Crystal; Symmetry; Theory; Calculated band gap [eV]
Ca1 Se2 Tl2; #166; r2SCAN+rVV10; 1.12